Al1 Ca1 Cu1 Sb2 [P3m1], +0.75% equibiaxial strain in (0001) by vdW-DF-C09 -> near-Fermi-level density of states (DOS, window half-width ≈ 0.2 eV) 0.077 states/eV per atom, elastic strain energy 1.038 meV/atom, mean in-plane normal stress in the tension-positive convention 0.866 GPa